When the reaction O-H* + AlMe3 → O-AlMe2* + CH4 (AlMe3 = trimethylaluminium) at a full inhibitor layer of bis(dimethylamino)dimethylsilane (bound by SiMe2(NMe2)2 + H* → SiC4H12N* + C2H7N; 2.1 per nm²), less one molecule per cell, on amorphous SiO<sub>2</sub> with 4.1 OH/nm² (1.45 nm² surface unit cell, gas-phase pressure of 10 Pa) is calculated with transition-state theory on HSE06-D3(BJ)//r2SCAN+rVV10 (remark: not checked against measurements; one patch of a glass that a learned potential made; the reference layer relaxed to a lower form; the slab has a lower form; with estimated vibrations), the Arrhenius activation energy for reaction from the adsorbed state (250 °C) is 0.73 eV, the base-10 logarithm of the unimolecular rate constant from the adsorbed state in s⁻¹ at 250 °C is 6.1, the log10 of the backward rate constant (s⁻¹) at 250 °C is -4.0, the E<sub>a</sub>,des of the gaseous product at 250 °C (Arrhenius) is 0.07 eV, the log10 of the rate coefficient for desorption of the gaseous product in s⁻¹ at 250 °C is 12.2 and the base-10 logarithm of the reactive sticking coefficient, 250 °C is -1.0.